First-principles data

* h-BN (space group P63/mmc), interstitial H, at the measured lattice, charge +1, C3v symmetry: DFT (r2SCAN) length of the defect's H-N bond 1.040 Å, H···N distance from the defect H atom to the nearest acceptor it points toward 2.502 Å, total spin moment m_spin 0 Bohr magnetons
* sinoite (disilicon dinitride oxide), Al_Si–H_i complex, defect charge 0, C1 point symmetry: PBEsol at r²SCAN's lattice length of the defect's H-N bond 1.044 Å, H···O distance from the defect H atom to the nearest acceptor it points toward 2.454 Å
* wurtzite GaN (space group P63mc), Be on Ga's site next to interstitial H, charge 0, C3v symmetry: DFT (r2SCAN) length of the defect's H-N bond 1.011 Å, H···N distance from the defect H atom to the nearest acceptor it points toward 2.491 Å, average Be–N bond length over 3 bonds to the defect Be 1.704 Å, total spin moment m_spin 0 Bohr magnetons
* aluminium nitride (AlN), B_Al–H_i complex, Cs geometry, charge q = +1: DFT (r2SCAN) length of the defect's H-N bond 1.011 Å, H···N distance from the defect H atom to the nearest acceptor it points toward 2.351 Å, average B–N bond length over 3 bonds to the defect B 1.529 Å, total spin moment m_spin 0 Bohr magnetons
* zinc monoselenide (ZnSe), N_Se–H_i complex, q = 0, C3v: HSE06 at r²SCAN's lattice d(H–N) at the defect (64-atom host supercell, 1 k-point) 1.020 Å
* cubic scandium sesquioxide, N_O–H_i complex, defect charge 0, C1 point symmetry: HSE06 at r²SCAN's lattice length of the defect's H-N bond 1.025 Å, H···O distance from the defect H atom to the nearest acceptor it points toward 1.927 Å
* gallium monoarsenide (GaAs), N_As–H_i complex, q = +1, C3v: PBEsol at r²SCAN's lattice d(H–N) at the defect (64-atom host supercell, 1 k-point) 1.039 Å